DFT results

Ca-Mg-Au compound CaMg5Au in Cmcm by DFT (r2SCAN) → bulk modulus B_0 44 GPa